Computed values

formula & symmetry & functional & DOS near E$_F$ (about ±0.2 eV) [states/eV per atom] \\
\hline
Ti2Nb3Co5 & P4/mmm & PBEsol+SOC & 0.872 \\
Sr$_2$Ni$_6$Sn & No. 12 & r2SCAN & 0.853 \\